With HSE06, we obtain for a near-interface H_i at the GaN(0001)/pseudomorphic Al0.5Ga0.5N interface (0.1 Å into the Al0.5Ga0.5N from interface 2, the N face, (000-1), of GaN against Al0.5Ga0.5N, bonded to 1 Ga + 1 N at charge +1, bonded to 2 Al + 1 Ga at charge -1) (remark: one site in one model; this method missed its lab check) an effective electron correlation energy, U_eff, of the defect in charge state 0 of -1.84 eV.

With rev-vdW-DF2 with HSE06 band edges, we obtain for Ca_Be in wurtzite BeO (No. 186) (chemical potentials referenced to the elemental phases) (remark: not converged with the cell's size; not checked against measurements) a midgap formation energy of 3.37 eV and a ground-state defect charge for E_F − E_V = E_g/2 of 0.00 e.

With HSE06, we obtain for Li_i-Ga_Si in α-quartz SiO2 (No. 154) (charge -1, spin 1/2, about C1 symmetry, nucleus: O with 1 Si at 1.57 Å and 1 Ga at 1.85 Å, 1.85 Å from the atom with the most spin) (remark: this charge is never the stable one) a site-projected net spin of p character (PAW sphere) of 0.026 electrons.

With r²SCAN-D4/SMD//B3LYP-D4 with no outer waters, we obtain for the aqueous conversion of [Sr(C4H4O6)(OH)(H2O)5]⁻ (distorted pentagonal bipyramidal, singlet, ligand bound by 1 carboxyl O, protonated at alcohol O ×2) to [Sr(C4H4O6)(OH)(H2O)4]⁻ (capped octahedral, singlet, ligand bound by 2 carboxyl O, protonated at alcohol O ×2) (balanced by liquid water; ligand, in any protonation state: L-tartrate) (remark: not checked against measurements) a standard Gibbs energy change at 25 °C of 7.2 kJ/mol.